Calculated properties

r2SCAN ΔSCF on r2SCAN+rVV10 geometries predicts that a surface Ti atom (bonded to 5 O, and to Cl of the adsorbate; 1.6 Å below the adsorbate-free surface's top heavy atom; one of 2 alike) beside intact adsorbed TiCl4 on hydroxylated (001) face of anatase-phase TiO2 bearing 4.7 terminal OH groups per square nanometer (at a coverage of 0.78/nm²) (remark: its lab check passed, but had no case like this; the real surface's full reconstruction is left out; its calibration, in a metal, may not carry over; a bond of the surface opens; less sure for a transition metal in a compound) has an EB(Ti 2p3/2) (adsorbate-free surface E_vac = 0, calibrated to one experimental line) of 463.36 eV.